Simulation summary

lithium scandium oxide [I41/amd, #141] by HSE06 hybrid DFT → theoretical electronic band gap 5.76 eV
MnSeO3 [Ima2] by r2SCAN+U → theoretical electronic band gap 3.60 eV